Computed values

| compound | symmetry | system | theory | remark | density of electronic states g(E) within roughly 0.4 eV on either side of the Fermi level [states/eV per atom] |
|---|---|---|---|---|---|
| WMoCuAl5 | P4/mmm | - | SCAN | - | 0.108 |
| Ge2SbAuTe5 | P3m1 | - | rev-vdW-DF2 | - | 0.508 |
| tetragonal TiNbRu4Al2 | P4/mmm, tetragonal | aluminum-site silicon (Si(Al)) (site 2 of 2), 1 in every 8 substituted | DFT-LDA | doubtful | 0.370 |
| tetragonal SnGe | I-4m2, tetragonal | germanium-site arsenic (As(Ge)), 6.25% As doping, +1.5% biaxial strain in the (001) plane | GGA-PBEsol | - | 0.136 |
| monoclinic TiSnSSe3 | Pm, monoclinic | titanium-site scandium (Sc(Ti)), Sc doping level: 12.5% | PBE+D3(BJ) | doubtful | 0.332 |
| TaMoS4 | - | 2D sheet | optB88-vdW | - | 0.419 |
| hexagonal NaAgSn | P63/mmc, hexagonal | - | GGA-PBE | - | 0.385 |
| tetragonal ZrRuNiSi2 | I-4m2, tetragonal | neutral missing ruthenium atom (v(Ru)), cell size N_atoms = 25 | GGA-PBEsol | - | 0.494 |
| Sn4As3P | Pm-3m | neutral As-on-Sn antisite (next to 6 As), 32-atom cell | r2SCAN meta-GGA | - | 0.316 |
| orthorhombic In2GaTe3 | Immm, orthorhombic | neutral antisite tellurium on the indium sublattice (Te(In)), cell size N_atoms = 30 | r2SCAN meta-GGA | - | 0.385 |
| monoclinic SnMoSe4 | P21/m, monoclinic | - | PBE+D3(BJ) | - | 0.354 |
| rhombohedral HfZrC2 | R-3m, rhombohedral | neutral zirconium self-interstitial (Zr(i)), cell size N_atoms = 28 | GGA-PBEsol | - | 0.245 |
| trigonal TaWS3Se | P3m1, trigonal | sulfur-site phosphorus (P(S)) (site 1 of 3), P doping level: 8.33% | PBE+D3(BJ) | - | 0.366 |
| rhombohedral VTaC2 | R-3m, rhombohedral | vanadium-site tungsten (W(V)), W doping level: 25% | GGA-PBEsol | - | 0.402 |
| AgHf2Sb3 | P-4m2 | - | r2SCAN meta-GGA | - | 0.427 |
| rock-salt TiC | Fm-3m | neutral Ti vacancy, 32-atom cell | DFT-LDA | - | 0.248 |